crystal & system & functional & remark & result \\
\hline
the reaction AlH2(Me-amd)* → AlH2* + Me-amd* on Ru(0001) & Me-amd: N,N'-dimethylacetamidinate & harmonic transition-state theory on rev-vdW-DF2 & this method missed its lab check on barriers & log10 of the forward rate constant in s⁻¹ (200 °C) 5.2; log10 of the forward rate constant in s⁻¹ (300 °C) 6.1; log10 of the forward rate constant in s⁻¹ (400 °C) 6.7; log10 of the backward rate constant in s⁻¹ (300 °C, per site at unit coverages) 10.3; log10 of the reaction probability per collision from the gas (300 °C) 0.0 \\
the reaction CoCp(CO)* → Co(Cp)* + CO* on Si-terminated CoSi2(111) & - & harmonic transition-state theory on RPBE//rev-vdW-DF2 & - & log10 of the forward rate constant in s⁻¹ (200 °C) 9.3; log10 of the forward rate constant in s⁻¹ (300 °C) 10.0; log10 of the forward rate constant in s⁻¹ (400 °C) 10.6; log10 of the backward rate constant in s⁻¹ (300 °C, per site at unit coverages) -0.4 \\
TiSi2(131) surface step SiH2Cl2(ad) → SiHCl2(ad) + H(ad) (Strukturbericht C54, Si/Ti-terminated, cell edges a < b < c) & - & harmonic transition-state theory on r²SCAN+rVV10//rev-vdW-DF2 & the same calculation in rev-vdW-DF2 missed its lab check on barriers; it probably has a faster way to split & log10 of the forward rate constant in s⁻¹ (200 °C) 12.5; log10 of the forward rate constant in s⁻¹ (300 °C) 12.5; log10 of the forward rate constant in s⁻¹ (400 °C) 12.5; log10 of the backward rate constant in s⁻¹ (300 °C, per site at unit coverages) 8.5; log10 of the reaction probability per collision from the gas (300 °C) 0.0 \\
the reaction MoOCl4* → MoOCl3* + Cl* on Mo(110) precovered with 10.7 Si per nm² & 1.12 nm² cell & harmonic transition-state theory on r²SCAN+rVV10//rev-vdW-DF2 & the same calculation in rev-vdW-DF2 missed its lab check on clean surfaces' barriers; the surface itself rearranges; an adsorbed state may be short-lived; it may split as it lands; a ligand has nearly left the adsorbed molecule; may be too fast, as any rise to the separated fragments isn't counted & log10 of the forward rate constant in s⁻¹ (200 °C) 10.9; log10 of the forward rate constant in s⁻¹ (300 °C) 11.1; log10 of the forward rate constant in s⁻¹ (400 °C) 11.2 \\
the reaction Co(EtCp)* + H* → Co* + EtCpH* on Co(0001) & EtCpH: 1-ethylcyclopentadiene & harmonic transition-state theory on optB88-vdW//rev-vdW-DF2 & the same calculation in rev-vdW-DF2 missed its lab check on barriers; only an estimate, as no saddle converged & log10 of the forward rate constant in s⁻¹ (200 °C, per site at unit coverages) -10.3; log10 of the forward rate constant in s⁻¹ (300 °C, per site at unit coverages) -6.3; log10 of the forward rate constant in s⁻¹ (400 °C, per site at unit coverages) -3.6; log10 of the backward rate constant in s⁻¹ (300 °C, per site at unit coverages) 2.5 \\
reaction Ni(tmeda)Cl2* + Al* → Ni(tmeda)Cl* + AlCl* on Al/Ni-terminated NiAl(110) & tmeda: tetramethylethylenediamine & harmonic transition-state theory on optB88-vdW//rev-vdW-DF2 & the same calculation in rev-vdW-DF2 missed its lab check on barriers & log10 of the forward rate constant in s⁻¹ (200 °C, per site at unit coverages) 11.5; log10 of the forward rate constant in s⁻¹ (300 °C, per site at unit coverages) 11.7; log10 of the forward rate constant in s⁻¹ (400 °C, per site at unit coverages) 11.9; log10 of the backward rate constant in s⁻¹ (300 °C, per site at unit coverages) -5.3 \\
elementary step CH3CH(CH3)NCCH2* + * → CH3C(CH3)NCCH2* + H* on NiSi2(111) with Si termination & - & harmonic transition-state theory on optB88-vdW//rev-vdW-DF2 & the same calculation in rev-vdW-DF2 missed its lab check on barriers & log10 of the forward rate constant in s⁻¹ (200 °C) 4.5; log10 of the forward rate constant in s⁻¹ (300 °C) 6.0; log10 of the forward rate constant in s⁻¹ (400 °C) 7.0; log10 of the backward rate constant in s⁻¹ (300 °C, per site at unit coverages) 8.5; log10 of the reaction probability per collision from the gas (300 °C) 0.0 \\
reaction of adsorbed cyclo[CH(O)CHCHCHCHCHCHCH] with adsorbed O to adsorbed cyclo[C(O)CHCHCHCHCHCHCH] and OH on Cu(111) & - & harmonic transition-state theory on rev-vdW-DF2 & this method missed its lab check on barriers & log10 of the forward rate constant in s⁻¹ (200 °C, per site at unit coverages) 4.4; log10 of the forward rate constant in s⁻¹ (300 °C, per site at unit coverages) 6.0; log10 of the forward rate constant in s⁻¹ (400 °C, per site at unit coverages) 7.1; log10 of the backward rate constant in s⁻¹ (300 °C, per site at unit coverages) -4.5 \\
C2H4(ads) → 2 CH2(ads) on TaSi2(10-12) with Si termination & - & harmonic transition-state theory on rev-vdW-DF2 & this method missed its lab check on barriers; the surface itself rearranges & log10 of the forward rate constant in s⁻¹ (200 °C) 4.0; log10 of the forward rate constant in s⁻¹ (300 °C) 5.7; log10 of the forward rate constant in s⁻¹ (400 °C) 6.9; log10 of the backward rate constant in s⁻¹ (300 °C, per site at unit coverages) 2.4; log10 of the reaction probability per collision from the gas (300 °C) -2.6 \\
transformation of surface-bound MoO(NH3)Cl4 into surface-bound MoO(HCl)(NH2)Cl3 on the Mo/N-terminated (001) facet of β-phase Mo2N & - & harmonic transition-state theory on r²SCAN+rVV10//rev-vdW-DF2 & the same calculation in rev-vdW-DF2 missed its lab check on barriers & log10 of the forward rate constant in s⁻¹ (200 °C) -4.8; log10 of the forward rate constant in s⁻¹ (300 °C) -2.0; log10 of the forward rate constant in s⁻¹ (400 °C) 0.0 \\
elementary step RuHCl(CO)3(ads) + H(ads) → RuCl(CO)3(ads) + H2(ads) on the Al-terminated (100) surface of RuAl & - & harmonic transition-state theory on r²SCAN+rVV10//rev-vdW-DF2 & the same calculation in rev-vdW-DF2 missed its lab check on barriers & log10 of the forward rate constant in s⁻¹ (200 °C, per site at unit coverages) 2.9; log10 of the forward rate constant in s⁻¹ (300 °C, per site at unit coverages) 4.6; log10 of the forward rate constant in s⁻¹ (400 °C, per site at unit coverages) 5.7; log10 of the backward rate constant in s⁻¹ (300 °C, per site at unit coverages) 3.1 \\
elementary step MoCl2(ads) + H(ads) → MoCl(ads) + HCl(ads) on the Si-terminated (110) surface of Mo3Si & - & harmonic transition-state theory on r²SCAN+rVV10//rev-vdW-DF2 & the same calculation in rev-vdW-DF2 missed its lab check on barriers & log10 of the forward rate constant in s⁻¹ (200 °C, per site at unit coverages) 2.2; log10 of the forward rate constant in s⁻¹ (300 °C, per site at unit coverages) 4.3; log10 of the forward rate constant in s⁻¹ (400 °C, per site at unit coverages) 5.8; log10 of the backward rate constant in s⁻¹ (300 °C, per site at unit coverages) 12.3 \\
the reaction CHCC* → CCC* + H* on Si-terminated NbSi2(10-12) & - & harmonic transition-state theory on rev-vdW-DF2 & this method missed its lab check on barriers; the surface itself rearranges & log10 of the forward rate constant in s⁻¹ (200 °C) 2.2; log10 of the forward rate constant in s⁻¹ (300 °C) 4.0; log10 of the forward rate constant in s⁻¹ (400 °C) 5.3; log10 of the backward rate constant in s⁻¹ (300 °C, per site at unit coverages) 5.2 \\
CH2NH2* → CH2NH* + H* on Rh(111) & - & harmonic transition-state theory on rev-vdW-DF2 & this method missed its lab check on barriers & log10 of the forward rate constant in s⁻¹ (200 °C) 1.1; log10 of the forward rate constant in s⁻¹ (300 °C) 3.2; log10 of the forward rate constant in s⁻¹ (400 °C) 4.6; log10 of the backward rate constant in s⁻¹ (300 °C, per site at unit coverages) 2.5 \\
the reaction CH3NCH2* → CH3NCH* + H* on Hf/N-terminated HfN(100) & - & harmonic transition-state theory on r²SCAN+rVV10//rev-vdW-DF2 & the same calculation in rev-vdW-DF2 missed its lab check on barriers; the program warned about an electronic state & log10 of the forward rate constant in s⁻¹ (200 °C) 6.0; log10 of the forward rate constant in s⁻¹ (300 °C) 7.3; log10 of the forward rate constant in s⁻¹ (400 °C) 8.1; log10 of the backward rate constant in s⁻¹ (300 °C, per site at unit coverages) 7.5; log10 of the reaction probability per collision from the gas (300 °C) 0.0 \\
the reaction Al(N(CH3)2)2Cl* → Al(N(CH3)2)2* + Cl* on Al-terminated θ-CuAl2(001) & - & harmonic transition-state theory on rev-vdW-DF2 & this method missed its lab check on barriers & log10 of the forward rate constant in s⁻¹ (200 °C) 5.2; log10 of the forward rate constant in s⁻¹ (300 °C) 6.8; log10 of the forward rate constant in s⁻¹ (400 °C) 7.9; log10 of the backward rate constant in s⁻¹ (300 °C, per site at unit coverages) 9.9; log10 of the reaction probability per collision from the gas (300 °C) 0.0 \\
the reaction MoO2Br2* → MoO2Br* + Br* on Si-terminated hexagonal MoSi2(10-11) & - & harmonic transition-state theory on optB88-vdW//rev-vdW-DF2 & the same calculation in rev-vdW-DF2 missed its lab check on barriers & log10 of the forward rate constant in s⁻¹ (200 °C) 11.9; log10 of the forward rate constant in s⁻¹ (300 °C) 12.0; log10 of the forward rate constant in s⁻¹ (400 °C) 12.1; log10 of the reaction probability per collision from the gas (300 °C) 0.0 \\
WO2I* → WOI* + O* on W(110) & - & harmonic transition-state theory on r²SCAN+rVV10//rev-vdW-DF2 & the same calculation in rev-vdW-DF2 missed its lab check on barriers; the saddle has no imaginary mode on a rigid slab & log10 of the forward rate constant in s⁻¹ (200 °C) 8.7; log10 of the forward rate constant in s⁻¹ (300 °C) 9.3; log10 of the forward rate constant in s⁻¹ (400 °C) 9.8; log10 of the backward rate constant in s⁻¹ (300 °C, per site at unit coverages) -0.2 \\
Si3H8_ads → SiH3SiH2SiH2_ads + H_ads on silicon-terminated tetragonal WSi2(112) & - & harmonic transition-state theory on optB88-vdW//rev-vdW-DF2 & the same calculation in rev-vdW-DF2 missed its lab check on barriers & log10 of the forward rate constant in s⁻¹ (200 °C) 8.6; log10 of the forward rate constant in s⁻¹ (300 °C) 9.1; log10 of the forward rate constant in s⁻¹ (400 °C) 9.5; log10 of the backward rate constant in s⁻¹ (300 °C, per site at unit coverages) -0.7; log10 of the reaction probability per collision from the gas (300 °C) -2.1 \\
the reaction CH3C(CH)OH* → CH3C(CH)O* + H* on Si-terminated MnP-type RhSi(011) (axes b < a < c) & - & harmonic transition-state theory on rev-vdW-DF2 & this method missed its lab check on barriers & log10 of the forward rate constant in s⁻¹ (200 °C) 8.7; log10 of the forward rate constant in s⁻¹ (300 °C) 9.3; log10 of the forward rate constant in s⁻¹ (400 °C) 9.7; log10 of the backward rate constant in s⁻¹ (300 °C, per site at unit coverages) 1.9 \\
the reaction CCCCC* → CCCC* + C* on Al-terminated γ-TiAl(110) & - & harmonic transition-state theory on rev-vdW-DF2 & this method missed its lab check on barriers; the saddle has no imaginary mode on a rigid slab & log10 of the forward rate constant in s⁻¹ (200 °C) -5.1; log10 of the forward rate constant in s⁻¹ (300 °C) -1.8; log10 of the forward rate constant in s⁻¹ (400 °C) 0.5; log10 of the backward rate constant in s⁻¹ (300 °C, per site at unit coverages) 2.2 \\
reaction Al(N(CH3)2)2(CH3)* → Al(N(CH3)2)(CH3)* + N(CH3)2* on Al-terminated Al3Ta(110) & - & harmonic transition-state theory on optB88-vdW//rev-vdW-DF2 & the same calculation in rev-vdW-DF2 missed its lab check on barriers & log10 of the forward rate constant in s⁻¹ (200 °C) 3.8; log10 of the forward rate constant in s⁻¹ (300 °C) 5.5; log10 of the forward rate constant in s⁻¹ (400 °C) 6.6; log10 of the backward rate constant in s⁻¹ (300 °C, per site at unit coverages) 6.8; log10 of the reaction probability per collision from the gas (300 °C) 0.0 \\
CH2CHCH(CH2)O* → CH2CHCHCH2* + O* on Ir(111) & - & harmonic transition-state theory on rev-vdW-DF2 & this method missed its lab check on barriers & log10 of the forward rate constant in s⁻¹ (200 °C) 2.7; log10 of the forward rate constant in s⁻¹ (300 °C) 4.6; log10 of the forward rate constant in s⁻¹ (400 °C) 5.9; log10 of the backward rate constant in s⁻¹ (300 °C, per site at unit coverages) 0.5 \\
surface reaction Ir(PF3)3_ads → Ir(PF3)2_ads + PF3_ads at the Al/Ir-terminated (110) surface of IrAl & - & harmonic transition-state theory on r²SCAN+rVV10//rev-vdW-DF2 & the same calculation in rev-vdW-DF2 missed its lab check on barriers; a lower path, on which other bonds change too, may exist & log10 of the forward rate constant in s⁻¹ (200 °C) 3.3; log10 of the forward rate constant in s⁻¹ (300 °C) 5.2; log10 of the forward rate constant in s⁻¹ (400 °C) 6.5; log10 of the backward rate constant in s⁻¹ (300 °C, per site at unit coverages) -4.4 \\